HSE06 gives a pair made of substitutional lanthanum on the hafnium site and hydrogen at an interstitial site in monoclinic HfO$_2$ (N↑ − N↓ equivalent to 1 μB at q = -1 and 0 μB at q = -2, higher-lying local minimum at q = -1) (remark: one charge is never the lowest (negative U); the host also self-traps holes; such values missed their lab check) a photoluminescence linewidth at 0 K for recombination of a valence-band hole with the defect in charge state -2 of 0.48 eV.